Calculated properties

C at a Σ = 7 (321)[-111] symmetric tilt boundary in BCC Mo, one segregated atom for every 0.93 nm² of boundary by DFT (r2SCAN) (remark: this method missed its lab check) -> minimum segregation energy over all sites, relative to an interstitial site in bulk Mo (negative if bound) -1.85 eV